Calculated properties

According to HSE06 on r²SCAN geometries, an O atom (bonded to 1 Ga and 3 Zn at 1.86 to 2.22 Å) in amorphous ternary oxide containing gallium and zinc in a mole ratio of 1 to 5 (quenched sample no. 2, free of defects) (remark: such values missed their lab check; a learned potential made the glass) has a C_Q(¹⁷O) of 3.60 MHz.
At the B2GP-PLYP-D3(BJ)//ωB97X-D3(BJ) level, the gas-phase dissociative electron attachment e⁻ + MoCp(CO)2(NO) → MoCp(CO)2⁻ + NO (remark: not checked against measurements) shows a thermochemical threshold Eth(0 K) of 2.15 eV.
At the r²SCAN + Landauer transport level, the asymmetric Σ51 (1 -4 0)/(-10 -2 7) grain boundary (48.9°) in bcc Mo with an interstitial C atom (position 24 in the MLIP stability order of 123 sites (most stable = 1), coverage of 0.81 solute atoms per nm²) (remark: this method missed its lab check on pure metals' clean boundaries) shows an impurity-induced excess boundary resistance (resistance × area) of 0.014 fΩ m², a RA of 1.03 fΩ m², an average reflection probability R for electrons incident from the (1 -4 0) grain of 56.7 %, an average reflection probability R for electrons incident from the (-10 -2 7) grain of 54.5 % and a specific Landauer conductance (per unit area) of 0.5385 ×10¹⁵ S/m².
According to HSE06 ΔSCF on r²SCAN geometries, an In atom (neighbours O at 2.08, 2.08, 2.10, 2.17 and 2.24 Å; nearest metal Zn at 2.89 Å) in non-crystalline InGaZnO4 formed by cooling at 3 kelvin per picosecond (quenched sample no. 1, free of defects) (remark: not checked against measurements; a learned potential made the glass) has an indium 3d core-level binding energy minus its mean value in the film without defects of 0.24 eV.
At the transition-state theory on HSE06-D3(BJ)//r²SCAN+rVV10 level, the reaction RuCp2 → Ru(C5H5)* + C5H5* (RuCp2 = bis(cyclopentadienyl)ruthenium) on W native oxide, modeled as a-WO3 with 4.1 OH/nm² (surface cell area 1.46 nm², p = 10 Pa) (remark: r2SCAN+rVV10 missed its lab check on sticking probabilities; an upper limit; from a constrained structure, not a true saddle; one patch of a glass that a learned potential made; with estimated vibrations) shows a log k (base 10, k in s⁻¹) for the surface reaction from the adsorbed state at 250 °C of -21.8.
At the r²SCAN+rVV10 level, an unsupported (010) nanosheet comprising 6 cationic layers of orthorhombic Pca21-Hf0.5Zr0.5O2 (polar along c, Hf and Zr ordered in alternate layers, after adsorption of 1 HF on each face of the 27 Å² cell) (remark: not checked against measurements) shows an effective coordination number in cation layer 1 from the surface, averaged over both faces of 5.8, an effective coordination number in cation layer 2 from the surface, averaged over both faces of 6.8 and an effective coordination number in cation layer 3 from the surface, averaged over both faces of 6.8.
At the CCSD(T)//ωB97X-D3(BJ) level, the reaction Ir(SiH3)(CO)3(g) → Ir(CO)3(g) + SiH3(g) (remark: not checked against measurements) shows a BDE at 0 K of 3.19 eV.
According to r²SCAN, an O atom (bonded to 1 In, 1 Ga and 1 Zn; 3.74 Å from the defect) at interstitial H (charge -1; as H on metal; nearest metals Zn at 1.6 Å, Zn at 1.7 Å, Ga at 2.3 Å, Zn at 2.8 Å and In at 3.1 Å) in amorphous In-Ga-Zn-O (In:Ga:Zn = 1:3:6) (remark: such values missed their lab check; a learned potential made the glass; usually not the lowest form at this charge) has a C_Q(¹⁷O) of 5.25 MHz and an electric field gradient asymmetry parameter of 0.38.
According to HSE, near-interfacial O_i defect in an a-HfO2/a-In3GaZn2O8 stack (1.8 Å into the amorphous In3GaZn2O8 from interface 1, bonded to 1 Hf + 1 O at charge +2, bonded to 1 Hf + 2 Zn at charge -2) (remark: one site in one model; the glass itself may hold the carrier; its depth differs with its charge; this method missed its lab check; includes rebonding) has a ΔQ (0/-2) of 14.5 amu^½ Å.
According to r²SCAN+rVV10, the reaction Si-O + H2 → Si-H + H-O of one molecule with one Si-O bond in amorphous fluorinated silicon oxide (SiOF) with 7 at.% fluorine (simulation cell Si36F8O68) (pre-reaction complex at a representative 1.62 Å Si–O bond, attacked Si coordinated by 4 O, leaving O by 2 Si at 142° to that bond) (remark: the glass is a bond-switching model) has an interatomic distance from the attacked Si center to the leaving-group O of 1.62 Å, a Si···H separation of the attacked centre and the guest molecule's attacking atom of 5.98 Å, a H(attacking)–H(transferred) distance of 0.75 Å and a leaving O–transferred H separation of 6.48 Å.
At the r²SCAN+rVV10 level, a surface Al atom (bonded to 5 O; 0.7 Å below the adsorbate-free surface's top heavy atom) beside reacted SiH2 (split into Si (on O) and 2 × H (on Al)) on bare α-Al2O3(0001) (coverage 0.73 per nm²) (remark: other products may be lower) shows a shortest Al–O bond length of 1.71 Å and a longest Al–O bond length of 2.13 Å.
At the r²SCAN-D4//ωB97X-D3(BJ) level, the gas-phase dissociative ionization e⁻ + SiMe3I → SiMe2I + CH3⁺ + 2 e⁻ (remark: not checked against measurements) shows a thermochemical threshold Eth(0 K) of 13.70 eV.